First-principles data

- AlTiN2 [I41/amd], O diffusing interstitially, at rest O takes a site of N and pushes that atom out, at the highest saddle for diffusion in three dimensions, O next to 1 N and 1 Al, host N displaced off the lattice sites: r2SCAN shortest O-N distance 1.40 Å, shortest O-Al distance 1.79 Å, distance of O from the nearest ideal N site (a vacated one) 0.78 Å, length of O's hop 0.98 Å